* orthorhombic FeAlSi₂ (Cmcm), dilute Pb impurity: r²SCAN dissolution energy of lead 2.73 eV, solution energy of Pb at the solubility limit 2.73 eV, Pb solute misfit volume ΔV 11.7 Å3
* Sc3Hf5N8 (R-3m), dilute Pb solute: r²SCAN dissolution energy of lead 5.15 eV, solution energy of Pb at the solubility limit 5.15 eV, Pb solute misfit volume ΔV 12.3 Å3
* cubic MgSi₂₃ (Pm-3n), dilute Pb impurity: r²SCAN dissolution energy of lead 0.32 eV, solution energy of Pb at the solubility limit 0.32 eV, Pb solute misfit volume ΔV 3.2 Å3
* cubic Co₃Ir (Pm-3m), dilute Pb impurity: r²SCAN dissolution energy of lead 1.76 eV, solution energy of Pb at the solubility limit 1.76 eV, Pb solute misfit volume ΔV 6.9 Å3